Calculated properties

RbKH$_4$N$_2$ in No. 6, +0.75% uniaxial strain along [100] by DFT-LDA -> longest K bond length in the first coordination shell 3.030 Å, average transverse strain -0.228 %
K$_2$S$_3$ (potassium sulfide) in No. 36, -3% biaxial strain in the (001) plane by DFT (PBEsol) -> longest K bond length in the first coordination shell 3.720 Å, strain perpendicular to the (001) plane 3.087 %
K$_3$GaSe$_3$ (potassium gallium selenide) in No. 14, -4.5% biaxial strain in the (010) plane by DFT (PBE) -> longest K bond length in the first coordination shell 4.424 Å, strain perpendicular to the (010) plane 7.157 %
KScZr$_2$O$_6$ (potassium scandium zirconium oxide) in No. 38 by DFT (PBEsol) -> longest K bond length in the first coordination shell 3.682 Å